Calculated properties

When an O atom (bonded to 3 In and 1 Zn; 3.85 Å from the defect) at an O vacancy holding two H (charge 0; as two H on metals; the missing O was bonded to 2 In and 1 Ga; nearest metals Ga at 1.7 Å, In at 2.0 Å, In at 2.4 Å, Ga at 3.3 Å and Zn at 3.8 Å) in low-density non-crystalline InGaZnO4 (mass density 4.75 g/cm³) is calculated with r2SCAN (remark: not checked against measurements; a learned potential made the glass; with the core hole its sign may differ), the initial-state ΔBE(O 1s) vs. the O mean in the defect-free film is 0.19 eV and the initial-state contribution to the O 1s binding energy shift, referenced to the same atom with no defect present is -0.35 eV.